{"formula": "Ga7Ru(BF4)8", "sg": "P1", "xc": "hybrid DFT (HSE06)", "computed band gap E_g [eV]": 3.07}
{"formula": "BaPbBi4Nb4O18", "sg": "Amm2, #38", "xc": "hybrid DFT (HSE06)", "computed band gap E_g [eV]": 3.57}